{"compound": "[Ru(NH3)6]2+ (solvent: water)", "system": "octahedral, singlet", "method": "ωB97M-V/SMD//B3LYP-D4 with no outer waters", "q_IAO(Ru) [e]": 0.71, "IAO fragment charge averaged over the NH3 ligands [e]": 0.22, "IAO charge on the most positive H [e]": 0.323}
{"compound": "step Si(OH)2(NH2)(N(SiH3)2) + H2O → Si(OH)3(NH2) + SiH3(NHSiH3) in aqueous medium", "system": "undissociated molecules at 1 mol/L in pure water, no explicit solvent", "method": "ωB97M-V/C-PCM//B3LYP-D4", "remark": "checked against only a few measurements", "Gibbs free energy change for the reaction at 25 °C [kJ/mol]": -42.3}
{"compound": "Ba/Mo co-doped tetragonal HfO2 (P42/nmc) with 6.25% Ba and 6.25% Mo on the cation sites", "system": "stress-free, one quasi-random Hf28Ba2Mo2O64 cell", "method": "DFT-HSE06", "remark": "not checked against measurements; the tetragonal cell is distorted, and is tetragonal only on average", "mean optical dielectric constant": 4.47}
{"compound": "3C-SiC", "space_group": "F-43m", "system": "Ag on Si's site", "method": "r²SCAN with HSE06 band edges", "remark": "such peaks were too low in GaN", "photoluminescence peak energy for radiative recombination of a valence-band hole with the defect in charge state -1 [eV]": 1.55}
{"compound": "Cl in place of an interfacial Al atom in the RuAl(110)/Ti(0001) coincidence cell", "system": "one solute atom per 1.26 nm², matched at 10:18 surface cells, rotated by 5.3°, Ti strained by -2.2% and -4.2%", "method": "DFT-r2SCAN", "remark": "this method missed its lab check; an idealized interface, with no sites tried inside the Ti; the conductor would break within itself first", "Rice-Wang change in work of separation per solute atom, solute on the Ti fracture surface (negative if embrittling) [eV]": -3.68, "change in work of separation per area for cleavage that leaves the solute on titanium [J/m²]": -0.47}
{"compound": "α-cristobalite SiO2 (101) with silanol number αOH = 4.9 nm⁻² (single silanols)", "system": "surface O atom (bonded to Si, and to Y of the adsorbate; level with the adsorbate-free surface's top heavy atom; one of 2 alike) beside the adsorbed product of the step Y-O-H* + HfCl4 → Y-O-HfCl3* + HCl (earlier: YCp3 binds at O-H and loses Cp as CpH, then H2O replaces the grafted group's Cp with OH, releasing CpH (twice)), coverage 0.61 per nm²", "method": "r²SCAN ΔSCF on r²SCAN+rVV10 geometries", "remark": "its lab check passed, but had no case like this; one OH had gained or lost an atom beforehand, which the equation doesn't show; the product may have lower forms", "EB(O 1s) (adsorbate-free surface E_vac = 0, calibrated to one experimental line) [eV]": 536.09, "O 1s binding energy shift relative to the substrate peak [eV]": -1.88, "O 1s core-level shift excluding final-state screening, relative to the same line of the substrate [eV]": -1.41, "core-hole screening contribution to the O 1s BE shift relative to the substrate signal [eV]": -0.47}
{"compound": "bixbyite In2O3", "system": "bismuth-for-indium substitution (Bi_In), on the In site with 6 O neighbours at a mean 2.19 Å, net spin 0 μB at charge +2 and 1 μB at charge +1, in a metastable form at charge +2", "method": "DD-r²SCAN", "remark": "the host also self-traps holes; such values missed their lab check", "emission bandwidth at 0 K for hole capture by a center of charge +1 [eV]": 0.54}
{"compound": "bare Cu(111) versus methylated amorphous SiO2 (a model of SiOCH), with 2.8 Si-CH3 and 1.4 OH per nm²", "system": "initial uptake of SiH2I2 after the inhibitor aniline (100 Pa; a layer with a one-molecule gap in each cell wherever it stays), precursor at 10 Pa", "method": "transition-state theory on r²SCAN+rVV10 (no better than guessing on published processes)", "remark": "this method missed its lab check on sticking probabilities; first steps on ideal surfaces, not a film's selectivity; one patch of a glass that a learned potential made; the slab may have a lower form; this approach missed its lab check on selectivity; uptake on SiOCH is rough", "lg of the substrate-to-substrate uptake rate ratio, Cu(111) divided by SiOCH, T = 250 °C": 2.1, "lg of the substrate-to-substrate uptake rate ratio, Cu(111) divided by SiOCH, T = 400 °C": 8.5, "lg of the substrate-to-substrate uptake rate ratio, Cu(111) divided by SiOCH, T = 550 °C": 8.0}
{"compound": "β-N4Si3", "space_group": "P63/m, No. 176", "system": "bismuth-for-silicon substitution (Bi_Si)", "method": "DD-RSH-CAM", "nearest-neighbour Bi–N distance, charge state -3 [angstrom]": 2.20, "Δr(Bi) from the lattice site, q = -3 [angstrom]": 2.06, "nearest-neighbour Bi–N distance, charge state -5 [angstrom]": 2.27, "Δr(Bi) from the lattice site, q = -5 [angstrom]": 2.15}
{"compound": "hydroxylated (0001) surface of α-Al2O3 with a bridging OH density of 15.3 nm⁻²", "system": "C atom (bonded to 3 H and Ga) of intact adsorbed GaMe, coverage 0.73 per nm²", "method": "HSE06 ΔSCF on r²SCAN+rVV10 geometries", "remark": "its lab check passed, but had no case like this", "EB(C 1s) (adsorbate-free surface E_vac = 0, calibrated to one experimental line) [eV]": 287.75}
{"compound": "orthorhombic Si2Zr", "space_group": "Cmcm, No. 63", "system": "zirconium self-interstitial (Zr_i)", "method": "DFT-r2SCAN", "remark": "not checked against measurements; a lower path may exist", "pressure derivative of the migration enthalpy, ∂Hm/∂p, for hops along c [Å^3]": 7.9, "harmonic TST attempt frequency (Vineyard) for hops along c [THz]": 1.2, "unstable-mode frequency (magnitude) at the saddle point for diffusion along [001] [THz]": 3.6}
{"compound": "Cl-covered Si(001)-2×1", "system": "band of the Si-Cl stretch of Cl bonded to Si (mixed with the Si-Si stretch of Si bonded to three Cl and Si; one mode per cell) at the reacting site after the step SiCl2(g) + Cl* → SiCl3* (at a surface Si atom), 2.4 nm² cell", "method": "rev-vdW-DF2", "remark": "the product may have lower forms", "harmonic wavenumber [cm-1]": 516}
{"compound": "monoclinic HfO4Zr", "space_group": "Pc, No. 7", "system": "fluorine–tungsten complex (F_O–W_Hf), an ordered alloy, in its lowest form at each charge", "method": "DD-r²SCAN", "remark": "the supercell may bias an open shell's anisotropy; not checked against measurements", "lowest principal value of the defect elastic dipole, q = +1, Fermi energy at the valence-band maximum (expansion positive) [eV]": -6.8, "median eigenvalue of Pij for q = +1 and EF = Ev (positive = lattice expansion) [eV]": -1.7, "largest principal elastic dipole component, q = +1, Fermi level referenced to and set at the VBM (positive sign for lattice dilation) [eV]": 0.1}
{"compound": "cubic Cu", "space_group": "Fm-3m, No. 225", "system": "self-supporting film (orientation (111), thickness 1.24 nm), 6 atomic layers, with 9 H atoms/nm² adsorbed in an ordered layer on the top face, 300 K, current along [10-1]", "method": "PBEsol on rescaled r²SCAN geometries", "remark": "not checked against measurements", "G_ball/W (ΔEF = -0.2 eV) [G₀/nm]": 12.2, "G_ball/W (ΔEF = -0.1 eV) [G₀/nm]": 13.2, "G_ball/W (ΔEF = +0.1 eV) [G₀/nm]": 13.0, "G_ball/W (ΔEF = +0.2 eV) [G₀/nm]": 12.8}
{"compound": "aqueous equilibrium [Al(H2O)6]³⁺ + C10H12N2O8⁴⁻ ⇌ [Al(C10H12N2O8)]⁻ + 6 H2O", "system": "ligand, in any protonation state: ethylenediaminetetraacetate", "method": "PBE0-D3(BJ)/SMD//B3LYP-D4 with 12 explicit outer waters", "remark": "the same calculation in ωB97M-V/SMD missed its lab check; the method's mean absolute error on like measurements is 2.2 log units", "log10 of the complex formation constant at 25 °C": 36.0}
{"compound": "clean surface of amorphous HfO2", "system": "reaction Hf(hfac)4* + 4 H* (on O) → Hf vacancy holding 4 H + Hf(hfac)4(g) at a top Hf atom (originally bonded to 5 O), 1.19 nm² cell", "method": "RPBE//r²SCAN+rVV10", "remark": "not checked against measurements; a state may be metastable; crowded by its periodic images; one patch of a glass that a learned potential made", "etch product desorption energy [eV]": -2.20}
{"compound": "interstitial H in amorphous InGaZnO4 of low density (4.75 g/cm³)", "system": "mean over sites, Fermi level at the conduction band minimum, against ½H2", "method": "HISS", "remark": "a learned potential made the glass; not checked against measurements; some of its traps are shallow in r2SCAN, and may ionise in a larger cell", "formation energy at charge -1 [eV]": -0.04}
{"compound": "aqueous Y(OH)F(H2O)-OY(OH)2(H2O) + HCl reaction (Y–O cleavage, Y2O3 cluster model)", "system": "3 further explicit waters, etchant at 1 mol/L, its parts already together, a path on which the metal first binds the new group", "method": "PBE0-D3(BJ)/SMD//B3LYP-D4", "remark": "this method missed its lab check; includes the metal's uptake of water; the metal may hold too few waters; forms with a further bridge, which can be much lower, were left out", "ΔG of the reactant complex vs. separated reactants (25 °C) [kJ/mol]": -109.2, "activation free energy from the separated reactants to the first transition state (Y–Cl bond formation) at 25 °C [kJ/mol]": -89.8, "Gibbs free energy of the intermediate (bond intact, new non-water ligand on the metal) relative to the separated reactants at 25 °C [kJ/mol]": -120.3, "G_rel(TS2) at 25 °C (Y–O bond rupture, isolated reactants = 0) [kJ/mol]": -80.3, "Gibbs free energy of the product complex relative to the separated reactants at 25 °C [kJ/mol]": -90.7}
{"compound": "w-GaN:Sc with Sc at 4.17% of cation sites", "system": "stress-free, one quasi-random Ga46Sc2N48 cell", "method": "DFT (LDA)", "remark": "not checked against measurements", "thickness-extensional coupling factor squared, k_t² [%]": 2.1}
{"compound": "gas-phase reaction CH2CCHC(CH2)OH → CH2CCHCCH + H2O", "method": "transition-state theory on ωB97M(2)//PBE0-D3(BJ) with Lindemann falloff", "remark": "the same calculation in ωB97M-V missed its lab check on main-group rates", "log10 of the rate coefficient in s⁻¹ at 300 °C with N2 as bath gas at 100 Pa": -14.0}
{"compound": "substitutional N on the O site at the 90° head-to-tail (011) domain wall of orthorhombic Pca2_1 HfO2", "system": "a twin that exchanges b and c, by the operation (a,c,b), charge -1, defect at (0.25, 0.75, 0.25) of the non-polar parent's cell, O site 3-fold in one domain and 4-fold in the other, one defect per 74 Å² of wall", "method": "PBEsol on r²SCAN+rVV10 geometries", "remark": "not checked against measurements; the periodic cell distorts the wall's potential step; the wall slides freely from some places; a deeper place may be missing; uncorrected for its images' field, which can attract the wall", "defect–wall interaction energy, with attraction counted as positive [eV]": 0.055}
{"compound": "3R-MoS2", "space_group": "R3m, No. 160", "system": "boron interstitial (B_i)", "method": "DD-RSH-CAM", "remark": "a lower state may be missing; a charge may not be stable; this method missed its lab check", "ε(0/+) − Ev [eV]": 0.49, "Ec − ε(0/+) [eV]": 0.90, "ε(-/0) − Ev [eV]": 0.58, "Ec − ε(-/0) [eV]": 0.80}
{"compound": "Ir(111) surface with a 1/4 ML (2×2) oxygen overlayer in fcc hollow sites", "system": "Mo atom (bonded to 2 O and 2 Cl, and to O of the surface) of intact adsorbed MoO2Cl2, coverage 0.98 per nm²", "method": "r²SCAN ΔSCF on r²SCAN+rVV10 geometries", "remark": "not checked against measurements; a bond of the surface opens; less sure for a transition metal in a compound", "binding-energy shift ΔEB of the Mo 3d5/2 level from that of Mo bound to 2 O and 2 Cl in gaseous MoO2Cl2 after addition of the adsorbate-free surface's work function φ [eV]": -3.68, "Mo 3d5/2 initial-state CLS (vs. Mo bonded to 2 O and 2 Cl in gas-phase MoO2Cl2, adsorbate-free surface work function added) [eV]": -0.17, "final-state (screening) part of the Mo 3d5/2 shift (relative to Mo bonded to 2 O and 2 Cl in gaseous MoO2Cl2, after adding the adsorbate-free surface's work function) [eV]": -3.51}
{"compound": "N in place of one Al atom in the top plane of the Al-terminated θ-CuAl2(001) surface", "system": "N relaxes off the site", "method": "r²SCAN+rVV10 on rescaled rev-vdW-DF2 geometries", "remark": "the same calculation in rev-vdW-DF2 missed its lab check on pure metals", "substitution energy of N for Al (N referenced to gas-phase NH3 minus 3/2 H2, Al to solid Al) [eV]": 0.66}
{"compound": "N substituting for O at the 180° domain wall on (010) in ferroelectric orthorhombic (Pca2_1) Hf0.5Zr0.5O2", "system": "with the tetragonal pattern kept and the polar layers in register, cations ordered in planes that alternate along c, charge -1, defect at (0.25, 0.75, 0.25) of the non-polar parent's cell, 3-fold O site, one defect per 53 Å² of wall", "method": "LDA on r²SCAN+rVV10 geometries", "remark": "not checked against measurements; uncorrected for its images' field, which can attract the wall", "magnitude of ΔE between the domains on either side of the wall [eV]": 0.022}
{"compound": "InGaZnO4 in the R3m structure with 11.1% W occupancy of the Ga positions (dopant density 1.4×10²¹ cm⁻³)", "system": "crystal with Ga and Zn in separate layers, periodic array of neutral dopants, at the undoped r2SCAN lattice, site symmetry m, no spin-orbit coupling", "method": "DFT-r2SCAN", "remark": "not checked against measurements; another form is close in energy, and other methods may prefer it", "EF − E_CBM of the pure host at equal electron concentration with a homogeneous compensating background charge [eV]": 1.344}
{"compound": "(Ca, Hf)-codoped w-AlN with Ca on 4.17% and Hf on 4.17% of cation sites", "system": "stress-free, one quasi-random Al44Ca2Hf2N48 cell, uniform polarization reversal through the layered hexagonal structure", "method": "DFT-r2SCAN", "remark": "not checked against measurements", "activation barrier for ferroelectric switching [meV per formula unit]": 211.8, "ΔE(reversed − initial), same dopant site occupancy [meV per formula unit]": 6.6, "ferroelectric polarization Ps along c, half of the total reversal 2P_s [μC/cm²]": 128.5}
{"compound": "In-Ga-Zn oxide (amorphous, 1:2:1 metal atomic ratio)", "system": "O atom (neighbours Ga at 1.82 Å (which has 4 O), Ga at 2.02 Å (4 O), In at 2.12 Å (5 O); 2.57 Å from the defect) at interstitial H (charge -1; as H on metal; nearest metals Ga at 1.6 Å, Ga at 2.4 Å, Ga at 2.7 Å, Ga at 2.8 Å and Zn at 3.4 Å)", "method": "DFT-r2SCAN", "remark": "not checked against measurements; a learned potential made the glass; usually not the lowest form at this charge; without the cell's charged background, about 0.2 eV higher per unit of positive charge; with the core hole its sign may differ", "ΔEB(O 1s, initial state) with respect to the pristine-film O average [eV]": -0.08, "O 1s binding energy shift without final-state effects, relative to the same atom in the absence of the defect [eV]": -0.78}
{"compound": "beta-Ga2O3", "system": "chlorine-for-oxygen substitution (Cl_O), charge +1, on the O site with 3 Ga at 1.84 to 1.94 Å", "method": "DFT-r2SCAN", "remark": "such values missed their lab check, which had only other elements", "initial-state shift in Ga 2p core-electron binding energy (ΔCEBE) from its perfect-crystal value, for a single atom 2.3 Å from the defect center [eV]": 1.11, "initial-state Ga 2p core-level binding-energy shift relative to the perfect crystal, averaged over 2 atoms 2.4 Å from the defect center [eV]": 0.78, "initial-state Ga 2p core-level binding-energy shift relative to the perfect crystal, averaged over 2 atoms 3.1 Å from the defect center [eV]": 0.34}
{"compound": "w-ZnO:Be with Be at 4.17% of cation sites", "system": "stress-free, one quasi-random Zn46Be2O48 cell", "method": "r²SCAN+rVV10", "mean Zn charge state from Bader partitioning, positive for electron loss [e]": 1.29, "mean Be charge state from Bader partitioning, positive for electron loss [e]": 1.77, "mean O charge state from Bader partitioning, positive for electron loss [e]": -1.31}
{"compound": "bare TiN(100)", "system": "reaction SiMe2(nBu)(NMe2) → C8H20NSi* + H* (by C-H scission, on the surface's metal atoms; SiMe2(nBu)(NMe2) = butyl(dimethylamino)dimethylsilane), 1.16 nm² cell, gas at 10 Pa", "method": "transition-state theory on r²SCAN+rVV10", "remark": "this method missed its lab check on sticking probabilities; assumes that the H is carried off; crowded by its periodic images", "log10 of the net turnover frequency in s⁻¹ at 150 °C, neglecting competing reactions": -4.0, "log10 of the net turnover frequency in s⁻¹ at 250 °C, neglecting competing reactions": -3.2, "log10 of the net turnover frequency in s⁻¹ at 350 °C, neglecting competing reactions": -3.3, "log10 of the net turnover frequency in s⁻¹ at 450 °C, neglecting competing reactions": -3.4}
{"compound": "gas-phase reaction GeHF3 → GeF3 + H", "method": "a collision-limit estimate on PBE0-D3(BJ)", "remark": "not checked against measurements", "log10(k∞,max/s⁻¹) at 200 °C": -21.0, "log10(k∞,max/s⁻¹) at 300 °C": -14.4, "log10(k∞,max/s⁻¹) at 400 °C": -9.7}